Simulation summary

| Compound | Space group | Case | Method | Remark | Defect formation energy [eV] |
|---|---|---|---|---|---|
| Ge3N4 | I-43d | neutral N vacancy, 28-atom cell, Ge-rich | PBE+D3(BJ) | doubtful: it includes the strain energy of another functional's geometry | 2.36 |